First-principles data

| formula | space group | system | theory | remark | result |
|---|---|---|---|---|---|
| Hf3TaSi4As4 | P4mm | (001) surface | the study of adsorption in HSE06 (starting from r²SCAN's structures) | - | adsorption energy of H by HSE06 -0.50 eV; adsorption energy of OH by HSE06 0.17 eV; adsorption energy of H less that of OH by HSE06 -0.67 eV |
| TmTa2Pt15Sn2 | P4/mmm | (001)-oriented surface | the study of adsorption in HSE06 (starting from r²SCAN's structures) | - | adsorption energy of H by HSE06 -0.71 eV; adsorption energy of S by HSE06 -2.18 eV; adsorption energy of H less that of S by HSE06 1.47 eV |
| Rb6PtTe2 | Immm | (101)-oriented surface, slab: large | the study of adsorption in HSE06 (starting from r²SCAN+rVV10's structures) | - | adsorption energy of H by HSE06 -0.27 eV |
| Ruddlesden–Popper Ba3Sn2O7 | - | (001)-oriented surface | the study of adsorption in HSE06 (starting from r²SCAN's structures) | at this coverage | adsorption energy of H by HSE06 0.78 eV |
| β-brass (CuZn) | Pm-3m | (110) surface | the study of adsorption in HSE06 (starting from r²SCAN's structures) | - | adsorption energy of H by HSE06 -0.16 eV; adsorption energy of CO by HSE06 -0.40 eV; adsorption energy of H less that of CO by HSE06 0.24 eV |
| TaNb4C5 | Immm | (105) surface | the study of adsorption in HSE06 (starting from r²SCAN's structures) | - | adsorption energy of H by HSE06 0.06 eV |
| NaSnN | R3m | (11-20)-oriented surface, slab: large | the study of adsorption in HSE06 (starting from r²SCAN's structures) | - | adsorption energy of H by HSE06 -1.23 eV |
| LiZrTiTaC2S2 | R3m | (0001) surface | the study of adsorption in HSE06 (starting from r²SCAN's structures) | on one of two sides that nearly tie | adsorption energy of H by HSE06 0.96 eV |
| NbV3O10 | P-4m2 | (001) surface | the study of adsorption in HSE06 (starting from r²SCAN+rVV10's structures) | - | adsorption energy of H by HSE06 -0.98 eV |
| TiNbV2O9Cl | P4/n | (001)-oriented surface, slab: large | the study of adsorption in HSE06 (starting from r²SCAN's structures) | - | adsorption energy of H by HSE06 -0.52 eV |